crystal & system & functional & remark & result \\
\hline
a (001) superlattice of perovskite SrTiO3 and SrZrO3 & 2 and 2 cation planes in turn, stress-free, space group Pmc21 & r2SCAN+rVV10 & not checked against measurements & ECN of Ti 5.1; maximum Ti displacement from the ideal position 0.20 Å; average Zr bond length 2.081 Å; minimum first-shell bond length R$_{min}$ of Zr 2.060 Å; ECN of Zr 6; maximum Zr displacement from the ideal position 0.09 Å \\
(001) superlattice composed of the perovskites BaTiO$_{3}$ and BaSnO$_{3}$ & 1 and 1 cation planes in turn, stress-free, space group Amm2 & r2SCAN+rVV10 & not checked against measurements & ECN of Ti 4.8; maximum Ti displacement from the ideal position 0.20 Å; average Sn bond length 2.057 Å; minimum first-shell bond length R$_{min}$ of Sn 2.043 Å; ECN of Sn 6; maximum Sn displacement from the ideal position 0.04 Å \\